DFT results

Interstitial H next to interstitial H in HfO2 in Pca21 (charge 0, C1 symmetry, local vibrational mode: the highest of 4, mainly a stretch of H-H) was studied in r2SCAN, where its share of the mode's kinetic energy (on the other of the defect's two H) equals 0.52 and its share of the mode's kinetic energy (on one of the defect's two H) equals 0.48.
Within rev-vdW-DF2, CH3CH2CH3 surface species on an Al3Ti(110) slab with aluminum termination is found to have a C-C bond length within the adsorbate of 1.53 Å.
Within HSE06 (relaxed in HSE06), interstitial O in amorphous InGaZnO4 (cooled at 270 K/ps) (at a site where it rests at charge 0 as a peroxide ion, with O bonded to Zn at 2.02 Å, Ga at 2.06 Å, and O bonded to Ga at 1.98 Å, Zn at 2.03 Å) (remark: a learned potential made the glass; not checked against measurements, and a related check on crystals missed; one site in one model; includes a lasting rearrangement of the glass) is found to have an effective correlation energy U of -0.28 eV.
a parallel-stacked ZrS2 (top)/GaSe (bottom) bilayer in the AbbA CaB configuration (atomic planes listed from the bottom, A/B/C for anions, layers strained to share one in-plane unit cell) was studied in HSE06 on r2SCAN+rVV10 geometries (remark: not checked against measurements), where its calculated band gap equals 1.23 eV.
the gas-phase dissociative electron attachment e⁻ + MoO(acac) → Mo(acac)⁻ + O (acac: acetylacetonato) was studied in ωB97M-V//ωB97X-D3(BJ) (remark: not checked against measurements; a ground state's spin is unsure; spin-contaminated), where its thermochemical threshold energy at 0 K equals 6.43 eV.
the gas-phase reaction B(NHMe)3 → BH(NHMe)2 + HN=CH2 was studied in transition-state theory on r2SCAN-D4//PBE0-D3(BJ) (remark: not checked against measurements), where its log10 of the high-pressure rate constant in s⁻¹ (200 °C) equals -21.9, its log10 of the high-pressure rate constant in s⁻¹ (300 °C) equals -15.9 and its log10 of the high-pressure rate constant in s⁻¹ (400 °C) equals -11.6.
Within r2SCAN molecular dynamics, the Al primary knock-on atom (PKA) in aluminum nitride in P6_3mc (wurtzite structure, bonded to 4 N, 192-atom cell at 0 K, kicked along [-0.7 1 -0.3 0.12], 50° from pointing at a bonded neighbour, on a line that passes 0.8 Å from the Al atom 3.0 Å ahead) is found to have a greatest kinetic energy of any other atom (after a recoil of 35.7 eV) of 5.5 eV, a greatest kinetic energy of any other atom (after a recoil of 39.1 eV) of 6.2 eV and a greatest kinetic energy of any other atom (after a recoil of 42.8 eV) of 6.9 eV.
an unsupported 3-cation-layer slab model of the brookite TiO2 (001) surface (indices in the a, b, c = 9.2, 5.4, 5.1 Å setting, adsorbate-free) was studied in one-shot HSE06 on r2SCAN+rVV10 orbitals and geometries (remark: not checked against measurements; it may have no barrier to the lower form; one-shot gaps come out too wide in this compound; only metastable; the k-mesh can miss a band edge), where its electron affinity (from the bulk band edge, mean of both faces) equals 3.90 eV.
Within rev-vdW-DF2, CHCHCC adsorbed on Al/Co-terminated CoAl(110) is found to have a shortest bond from adsorbate C to surface Co of 1.85 Å, a shortest bond from adsorbate C to surface Al of 2.19 Å, a longest C-C bond length within the adsorbate of 1.41 Å and a C-H bond length within the adsorbate of 1.10 Å.
Within r2SCAN+rVV10, the reaction Ge2H6 → GeH2(GeH3)* + H* (opening one of the surface's Si-O bonds) on amorphous SiO2 after drying, with exposed, strained Si and a free OH coverage of 1.4 per nm² (1.45 nm² surface unit cell) (remark: one patch of a glass that a learned potential made; the slab has a lower form) is found to have a Ge-O distance at the transition state (a bond that the reaction forms) of 2.17 Å, a H-Si distance at the transition state (a bond that the reaction forms) of 1.53 Å, a Ge-H distance at the transition state (a bond that the reaction breaks) of 1.87 Å, a O-Si distance at the transition state (a bond that the reaction breaks) of 1.95 Å, a lower bound on the transition state's imaginary frequency of 203 cm-1 and a zero-point correction to the transition-state energy (relative to the separated reactants) of 0.07 eV.
Copper at the silicon position (CuSi) in 4H-silicon carbide (4H polytype, charge state -1, S = 1, at the hexagonal Si site, approximately C_3v symmetry) was studied in PBEsol on HSE06 geometries (remark: not fully relaxed), where its net spin on all the C atoms equals 1.30 electrons, its net spin on all the Cu atoms equals 0.52 electrons and its net spin on all the Si atoms equals 0.18 electrons.
P42/nmc tetragonal HfO2:(Ta,N), Ta on 12.5% of cation sites, N on 6.25% of anion sites (zero pressure, one Hf28Ta4O60N4 SQS) was studied in r2SCAN+rVV10 (remark: this method missed its lab check; the tetragonal cell is distorted, and is tetragonal only on average), where its energy relative to the polar Pca21 phase equals 63.2 meV per formula unit.
Within r2SCAN+rVV10//rev-vdW-DF2, the reaction Ti(CH3C(CH3)O)* → Ti* + CH3C(CH3)O* on Al-terminated γ-TiAl(110) (remark: the same calculation in rev-vdW-DF2 missed its lab check; the energy of spin polarization is rev-vdW-DF2's; the slab's lower magnetic state isn't used) is found to have an activation barrier from the adsorbed reactant of 1.91 eV.
A Zn atom (bonded to 3 O and 1 H; to 4 O without the defect; 1.96 Å from the defect) at an O vacancy holding one H (charge +1; as H on metal; the missing O was bonded to 1 In, 1 Ga and 2 Zn; nearest metals Ga at 1.7 Å, Zn at 2.1 Å, In at 2.5 Å, Zn at 2.8 Å and Zn at 3.5 Å) in amorphous In-Ga-Zn oxide (In:Ga:Zn = 4:2:3) was studied in LAK on r2SCAN geometries (remark: such values missed their lab check; a learned potential made the glass), where its quadrupole coupling C_Q of ⁶⁷Zn equals -41.3 MHz.
Within r2SCAN + SOC, Ga2NV3 in P4_132 (relaxed using the r2SCAN functional) (remark: a lower, magnetic state may exist) is found to have a mean Fermi velocity of 1.58 ×10⁵ m/s.
Within ωB97M-V//ωB97X-D3(BJ), dissociative electron ionisation of an isolated Ta(CF3)Cl4 molecule into TaCl4⁺, neutral CF3 and 2 outgoing electrons (remark: not checked against measurements) is found to have a thermochemical threshold energy at 0 K of 9.37 eV.
An O atom (bonded to 3 In and 1 Ga; to 4 In without the defect; 2.51 Å from the defect) at interstitial H (charge -1; as a hydroxyl; nearest metals In at 2.5 Å, In at 2.7 Å, Zn at 2.7 Å, In at 2.8 Å and Ga at 3.0 Å) in amorphous indium gallium zinc oxide with an atomic ratio of In:Ga:Zn = 2:1:1 was studied in r2SCAN (remark: such values missed their lab check; a learned potential made the glass; metals trap two of the electrons, and in HSE06 such forms are almost never as stable as charge +1; includes a lasting rearrangement of the glass), where its quadrupole coupling C_Q of ¹⁷O equals 1.29 MHz and its field-gradient asymmetry η equals 0.49.
an O vacancy with extra NH, near the a-HfO2/a-InGaZn4O7 interface (within non-crystalline InGaZn4O7, 0.6 Å from interface no. 1) was studied in HSE06 (remark: one site in one model; the passivant doesn't stay bonded at the defect), where its net spin moment (charge state +3) equals 1 μB and its largest Hirshfeld spin of one atom, on N (charge state +3) equals 0.67 μB.
Within r2SCAN+rVV10, the reaction SiHCl3(g) + H* → SiHCl2* + HCl(g) (exchange with a surface group; the two bonds swap partners) at a surface Si atom at a step's edge on stepped H-covered Si(001)-(2×1) with SB steps of the nonrebonded type (surface cell area 4.73 nm²) (remark: not checked against measurements) is found to have an activation barrier (from the adsorbed state) of 2.37 eV, a transition-state energy (relative to the separated reactants) of 2.07 eV, a reverse barrier (from the adsorbed products) of 1.40 eV and an overall barrier (largest rise from any state to a later one, desorption included) of 2.37 eV.
TiF2(a) + H(a) → TiF(a) + HF(a) on C54 TiSi2(111) (Si-terminated) was studied in optB88-vdW//rev-vdW-DF2 (remark: this method puts whole depositions too far uphill), where its reaction energy (each species adsorbed separately) equals 1.27 eV.
Within harmonic transition-state theory on RPBE//rev-vdW-DF2, the reaction Mo(PhMe)2* → Mo(cyclo[C(CH2)CHCHCHCHCH])(PhMe)* + H* on Mo(110) is found to have a log10 of the forward rate constant in s⁻¹ (200 °C) of 9.1, a log10 of the forward rate constant in s⁻¹ (300 °C) of 9.8, a log10 of the forward rate constant in s⁻¹ (400 °C) of 10.3, a log10 of the backward rate constant in s⁻¹ (300 °C, per site at unit coverages) of -8.5 and a log10 of the reaction probability per collision from the gas (300 °C) of -7.5.
Within r2SCAN+rVV10, the reaction Si-O + H2 → Si-H + H-O of one molecule with one Si-O bond in Si36O75H6 model of amorphous SiO2 with a 1:6 OH-to-Si ratio (product structure from scission of a representative 1.61 Å bond in a 134° Si–O–Si bridge, target Si originally bound to 4 O, departing O to 2 Si) (remark: the glass is a bond-switching model) is found to have a Bader charge of the attacked Si of 3.13 e, a Bader charge of the leaving O of -1.48 e, a Bader charge of the molecule's attacking H of -0.66 e and a Bader charge of the transferred H of 0.66 e.
CH3CHCHC adsorbed on Ru(10-15) was studied in rev-vdW-DF2, where its net Bader charge on the adsorbate equals -0.65 e, its work function change on adsorption (one adsorbate per 1.35 nm²) equals -0.30 eV and its highest harmonic wavenumber of the adsorbate equals 3019 cm-1.
Cu substituting for Al at the coincidence interface of Al3Sc(111) with Ta-terminated WC-type TaN(0001) (one solute atom per 0.87 nm², matched at 1:4 surface cells, rotated by 0°, TaN strained by -1.6% and -1.6%) was studied in r2SCAN (remark: not checked against measurements; an idealized interface, with no sites tried inside the TaN), where its segregation energy from a substitutional site in bulk Al3Sc (negative if bound) (most stable site) equals 0.29 eV.